First-principles data

MeOH adsorbed on Ge(111), with one Cl on each top Ge atom, undissociated, 0.80 molecules/nm² | r²SCAN+rVV10 | shortest nonbonded distance from adsorbate H to surface Cl 2.72 Å | largest change in C-H bond length on adsorption 0.002 Å | largest change in O-H bond length on adsorption 0.002 Å | largest change in C-O bond length on adsorption -0.001 Å
EtSH adsorbed on β-Si3N4(0001) with 6.0 Cl and 6.0 NH per nm², undissociated, 0.67 molecules/nm² | r²SCAN+rVV10 | shortest nonbonded distance from adsorbate H to surface Cl 2.90 Å
H<sub>2</sub>O<sub>2</sub> on the fully Si–Cl terminated Si(111) surface, undissociated, 0.87 molecules/nm² | r²SCAN+rVV10 (remark: at best metastable, as a reacted form is lower in r2SCAN+rVV10) | shortest nonbonded distance from adsorbate H to surface Cl 2.62 Å | largest change in O-H bond length on adsorption 0.003 Å | largest change in O-O bond length on adsorption 0.000 Å